Calculated properties

Within r2SCAN+U, Mg2TaVO6 (space group R3) (temp. 600 K) is found to have a cubic force at classical thermal amplitudes (% of harmonic) of 23, a 4ph percentage of the scattering rate of heat-carrying modes of 7 and a Wigner coherence term as a percentage of total κL of 24.